compound  symmetry  case  theory  remark  distance from the Al atom to its nearest neighbour, O (charge +2) [Å]  displacement of the Al atom from the lattice site (charge +2) [Å]
IGZO  R3m, no. 160  Al incorporated on the Ga sublattice (Al_{Ga})  HSE06 hybrid DFT  this charge state isn't settled  1.75  0.31